{"compound": "VMg₂O₃", "space_group": "Immm, no. 71", "method": "r2SCAN+U", "shear modulus [GPa]": 126, "Young's modulus [GPa]": 305}